[PBE0-D3(BJ)/SMD//B3LYP-D4] breaking of the Si-Ge bond in a cluster model of SiGe, SiF3-Ge(SiH3)3, on reaction with HF in the aqueous phase, 3 further explicit waters, etchant at 1 mol/L, an alternative to the lowest path found, associative path (remark: this method missed its lab check; ωB97M-V's barriers for Ge and SiGe are far above those from measured etch rates): Δ‡G at 25 °C (greatest increase from the reactants or any preceding local minimum) = 81.2 kJ mol⁻¹
[PBE0-D3(BJ)/SMD//B3LYP-D4] aqueous cleavage of the Si-O bond of Si(OH)3-OGe(OH)3 (a cluster model of SiGe's oxide) by HO2⁻ (keeping its O-O bond), 3 further explicit waters, etchant at 1 mol/L, associative path (remark: this method missed its lab check): Δ‡G at 25 °C (greatest increase from the reactants or any preceding local minimum) = 58.9 kJ mol⁻¹, base-10 logarithm of the per-bond Eyring rate in s⁻¹ at 25 °C and an etchant concentration of 1 mol L⁻¹ = 2.5
[r2SCAN-D4/SMD//B3LYP-D4] Zr-O bond scission in Zr(OSiH3)2(OH)-OSiH3 (Zr silicate cluster model) by H2O2 in water without O-O bond cleavage, 3 further explicit waters, etchant at 1 mol/L, a path on which the metal first binds the new group (remark: this method missed its lab check; the metal has fewer neighbors than in many solids, so may react far more easily than its film; the metal may hold too few waters; ωB97M-V's barriers on metals are below measured ones; forms with a further bridge, which can be much lower, were left out): Δ‡G at 25 °C (greatest increase from the reactants or any preceding local minimum) = 27.8 kJ mol⁻¹, base-10 logarithm of the per-bond Eyring rate in s⁻¹ at 25 °C and an etchant concentration of 1 mol L⁻¹ = 7.9
[LC-ωPBE-D3(BJ)/SMD//B3LYP-D4] breaking of the Hf-O bond in a cluster model of HfO2, Hf(OH)3-OHf(OH)3, on reaction with H2SO4 in the aqueous phase, 3 further explicit waters, etchant at 1 mol/L, its parts already together, an alternative to the lowest path found, a path on which the metal first binds the new group (remark: this method missed its lab check; the metal has fewer neighbors than in many solids, so may react far more easily than its film; the metal may hold too few waters; ωB97M-V's barriers on metals are below measured ones; forms with a further bridge, which can be much lower, were left out): Δ‡G at 25 °C (greatest increase from the reactants or any preceding local minimum) = 60.3 kJ mol⁻¹
[ωB97M-V/C-PCM//B3LYP-D4] aqueous cleavage of the Ge-Si bond of Ge(OH)-Si at a corner of a ten-atom cage cut from silicon and capped with H, as on a (111) face, with Si elsewhere (a cluster model of SiGe) by OH⁻, 3 further explicit waters, etchant at 1 mol/L, an alternative to the lowest path found, associative path (remark: this method missed its lab check; ωB97M-V's barriers for Ge and SiGe are far above those from measured etch rates): Δ‡G at 25 °C (greatest increase from the reactants or any preceding local minimum) = 96.9 kJ mol⁻¹
[r2SCAN-D4/SMD//B3LYP-D4] the aqueous cleavage of the B-O bond of B(OH)2-OSi(OH)3 (a cluster model of borosilicate glass) by HF2⁻, 1 further explicit water, etchant at 1 mol/L, associative path (remark: this method missed its lab check; with so few waters the barrier may be far off): Δ‡G at 25 °C (greatest increase from the reactants or any preceding local minimum) = 45.2 kJ mol⁻¹, base-10 logarithm of the per-bond Eyring rate in s⁻¹ at 25 °C and an etchant concentration of 1 mol L⁻¹ = 4.9
[ωB97M-V/SMD//B3LYP-D4] Ga-P bond oxidation in an aqueous medium with Cl2 as the oxidizing agent (GaP represented by a Ga(OH)2(H2O)-PH2 cluster), 3 further explicit waters, etchant at 1 mol/L, multistep oxidation (remark: this method missed its lab check; rough, as its top isn't a saddle; the metal has fewer neighbors than in many solids, so may react far more easily than its film; the metal may hold too few waters; ωB97M-V's barriers on metals are below measured ones): Δ‡G at 25 °C (greatest increase from the reactants or any preceding local minimum) = 0.5 kJ mol⁻¹, base-10 logarithm of the per-bond Eyring rate in s⁻¹ at 25 °C and an etchant concentration of 1 mol L⁻¹ = 12.7
[PBE0-D3(BJ)/SMD//B3LYP-D4] the aqueous cleavage of the Hf-O bond of Hf(OH)3-OHf(OH)3 (a cluster model of HfO2) by HF, 4 further explicit waters, etchant at 1 mol/L, an alternative to the lowest path found, a path on which the metal first binds the new group (remark: this method missed its lab check; the metal has fewer neighbors than in many solids, so may react far more easily than its film; the metal may hold too few waters; ωB97M-V's barriers on metals are below measured ones; forms with a further bridge, which can be much lower, were left out): Δ‡G at 25 °C (greatest increase from the reactants or any preceding local minimum) = 59.7 kJ mol⁻¹
[LC-ωPBE-D3(BJ)/SMD//B3LYP-D4] cleavage of the Si–N bond in the cluster model Si(OSiH3)3–NHSiH3 of silicon oxynitride by HF with H3PO4 in water, 3 further explicit waters, etchant at 1 mol/L, its parts already together, associative path (remark: this method missed its lab check; ωB97M-V's Si-N barriers are far below those from measured etch rates): Δ‡G at 25 °C (greatest increase from the reactants or any preceding local minimum) = 53.0 kJ mol⁻¹, base-10 logarithm of the per-bond Eyring rate in s⁻¹ at 25 °C and a pre-associated etchant concentration of 1 mol L⁻¹ = 3.5
[r2SCAN-D4/SMD//B3LYP-D4] hydrolytic Sn–N bond cleavage with H3O⁺ in acidic aqueous solution (oxidised tin nitride surface modelled as a SnF3-NHSn(OH)3 cluster), 3 further explicit waters, etchant at 1 mol/L, hydrolysis (remark: this method missed its lab check; the metal has fewer neighbors than in many solids, so may react far more easily than its film; the metal may hold too few waters; ωB97M-V's barriers on metals are below measured ones; forms with a further bridge, which can be much lower, were left out): Δ‡G at 25 °C (greatest increase from the reactants or any preceding local minimum) = 92.3 kJ mol⁻¹, base-10 logarithm of the per-bond Eyring rate in s⁻¹ at 25 °C and an etchant concentration of 1 mol L⁻¹ = -3.4
[r2SCAN-D4/SMD//B3LYP-D4] Si-H oxidation in Si(SiH3)2(OH)-H by H2O2 with NH3 in water (Si cluster model), 3 further explicit waters, etchant at 1 mol/L, its parts already together, multistep oxidation (remark: this method missed its lab check): Δ‡G at 25 °C (greatest increase from the reactants or any preceding local minimum) = 47.5 kJ mol⁻¹, base-10 logarithm of the per-bond Eyring rate in s⁻¹ at 25 °C and a pre-associated etchant concentration of 1 mol L⁻¹ = 4.5
[LC-ωPBE-D3(BJ)/SMD//B3LYP-D4] water attack on a Si(OH)3-CH2Si(OH)3 cluster representing SiC or SiCO with Si–C bond rupture in aqueous medium, 3 further explicit waters, in pure water, associative path (remark: this method missed its lab check): Δ‡G at 25 °C (greatest increase from the reactants or any preceding local minimum) = 181.0 kJ mol⁻¹, per-bond log10 TST rate (rate in s⁻¹) in water alone at T = 25 °C = -18.9
[ωB97M-V/SMD//B3LYP-D4] the aqueous cleavage of the Si-N bond of Si(NH2)3-NH2 (a cluster model of silicon nitride) by acid hydrolysis with H3O⁺, no further explicit waters, etchant at 1 mol/L, an alternative to the lowest path found, associative path (remark: this method missed its lab check; with so few waters the barrier may be far off; ωB97M-V's Si-N barriers are far below those from measured etch rates): Δ‡G at 25 °C (greatest increase from the reactants or any preceding local minimum) = 62.7 kJ mol⁻¹
[ωB97M-V/SMD//B3LYP-D4] the aqueous cleavage of the Ge-Ge bond of Ge(OH)2F-GeH3 (a cluster model of germanium) by water, 3 further explicit waters, in pure water, associative path (remark: this method missed its lab check; ωB97M-V's barriers for Ge and SiGe are far above those from measured etch rates): Δ‡G at 25 °C (greatest increase from the reactants or any preceding local minimum) = 163.6 kJ mol⁻¹, per-bond log10 TST rate (rate in s⁻¹) in water alone at T = 25 °C = -15.9
[r2SCAN-D4/SMD//B3LYP-D4] the aqueous cleavage of the Si-N bond of Si(OSiH3)2(NH2)-NHSiH3 (a cluster model of silicon oxynitride) by HO2⁻ (keeping its O-O bond), 3 further explicit waters, etchant at 1 mol/L, associative path (remark: this method missed its lab check; probably overstates the barrier, as another protonated group would leave first; ωB97M-V's Si-N barriers are far below those from measured etch rates): effective activation Gibbs energy at 25 °C (maximum rise above the lowest preceding minimum, reactants and off-path minima included) = 42.3 kJ mol⁻¹, base-10 logarithm of the per-bond Eyring rate in s⁻¹ at 25 °C and an etchant concentration of 1 mol L⁻¹ = 5.4
[PBE0-D3(BJ)/SMD//B3LYP-D4] aqueous cleavage of the Si-O bond of Si-OH at a corner of the cage Si4O6, whose other corners bear H (a cluster model of SiO2) by OH⁻, 3 further explicit waters, etchant at 1 mol/L, a second alternative to the lowest path found, associative path (remark: this method missed its lab check): Δ‡G at 25 °C (greatest increase from the reactants or any preceding local minimum) = 67.0 kJ mol⁻¹
[PBE0-D3(BJ)/SMD//B3LYP-D4] the aqueous cleavage of the Si-O bond of SiF3-OAl(OH)3⁻ (a cluster model of a silicate of Al) by HF2⁻, 3 further explicit waters, etchant at 1 mol/L, associative path (remark: this method missed its lab check; continuum solvation is poor at so high a charge; another path, with a much lower barrier, may be taken instead; the metal has fewer neighbors than in many solids, so may react far more easily than its film; the metal may hold too few waters; forms with a further bridge, which can be much lower, were left out): Δ‡G at 25 °C (greatest increase from the reactants or any preceding local minimum) = 37.6 kJ mol⁻¹, base-10 logarithm of the per-bond Eyring rate in s⁻¹ at 25 °C and an etchant concentration of 1 mol L⁻¹ = 6.2
[ωB97M-V/SMD//B3LYP-D4] H3PO4-assisted Si-N hydrolysis step in aqueous etching of SiCN (modeled by the SiF3-N(CH3)SiH3 cluster), 3 further explicit waters, etchant at 1 mol/L, an alternative to the lowest path found, associative path (remark: this method missed its lab check; rough, as a constrained structure stands in for a saddle; ωB97M-V's Si-N barriers are far below those from measured etch rates): Δ‡G at 25 °C (greatest increase from the reactants or any preceding local minimum) = 55.0 kJ mol⁻¹
[LC-ωPBE-D3(BJ)/SMD//B3LYP-D4] Si–O bond cleavage in Si(OH)F2-OSiH3 (SiO2 cluster model) by HF with H3PO4 in aqueous solution, 3 further explicit waters, etchant at 1 mol/L, its parts already together, associative path (remark: this method missed its lab check): Δ‡G at 25 °C (greatest increase from the reactants or any preceding local minimum) = 41.1 kJ mol⁻¹, base-10 logarithm of the per-bond Eyring rate in s⁻¹ at 25 °C and a pre-associated etchant concentration of 1 mol L⁻¹ = 5.6
[r2SCAN-D4/SMD//B3LYP-D4] aqueous cleavage of the Si-Si bond of SiH2-SiH2 in the ring SiH2(SiH2)5 (a cluster model of amorphous silicon) by HF, 3 further explicit waters, etchant at 1 mol/L, associative path (remark: this method missed its lab check): Δ‡G at 25 °C (greatest increase from the reactants or any preceding local minimum) = 100.5 kJ mol⁻¹, base-10 logarithm of the per-bond Eyring rate in s⁻¹ at 25 °C and an etchant concentration of 1 mol L⁻¹ = -4.8
[ωB97M-V/SMD//B3LYP-D4] Si-O cleavage by aqueous HO2⁻ (O-O bond preserved) in a Si(OSiH3)(OH)2-OH cluster representing SiO2, 3 further explicit waters, etchant at 1 mol/L, associative path (remark: this method missed its lab check): Δ‡G at 25 °C (greatest increase from the reactants or any preceding local minimum) = 71.0 kJ mol⁻¹, base-10 logarithm of the per-bond Eyring rate in s⁻¹ at 25 °C and an etchant concentration of 1 mol L⁻¹ = 0.4, decimal logarithm of the second-order Eyring rate coefficient per bond in dm³ mol⁻¹ s⁻¹ at 25 °C and infinite dilution = 3.2
[r2SCAN-D4/SMD//B3LYP-D4] aqueous oxidation of the Si-Si bond of SiH2-SiH2 in the ring SiH2(SiH2)4 (a cluster model of amorphous silicon) by H2O2, 3 further explicit waters, etchant at 1 mol/L, an alternative to the lowest path found, one-step oxidation (remark: this method missed its lab check): Δ‡G at 25 °C (greatest increase from the reactants or any preceding local minimum) = 84.3 kJ mol⁻¹
[r2SCAN-D4/SMD//B3LYP-D4] HF attack in water on the Si-O bond of SiF-O at a corner of the otherwise H-terminated prism Si6O9, on its inter-triangle edge (cluster model of SiO2), 3 further explicit waters, etchant at 1 mol/L, associative path (remark: this method missed its lab check): Δ‡G at 25 °C (greatest increase from the reactants or any preceding local minimum) = 46.2 kJ mol⁻¹, base-10 logarithm of the per-bond Eyring rate in s⁻¹ at 25 °C and an etchant concentration of 1 mol L⁻¹ = 4.7
[r2SCAN-D4/SMD//B3LYP-D4] the aqueous oxidation of the Al-As bond of AlCl2(H2O)-AsH2 (a cluster model of AlAs) by H2O2, 3 further explicit waters, etchant at 1 mol/L, multistep oxidation (remark: this method missed its lab check; B3LYP-D4 and ωB97M-V disagree, so the saddle may be misplaced; the metal has fewer neighbors than in many solids, so may react far more easily than its film; the metal may hold too few waters; ωB97M-V's barriers on metals are below measured ones): Δ‡G at 25 °C (greatest increase from the reactants or any preceding local minimum) = 37.4 kJ mol⁻¹, base-10 logarithm of the per-bond Eyring rate in s⁻¹ at 25 °C and an etchant concentration of 1 mol L⁻¹ = 6.2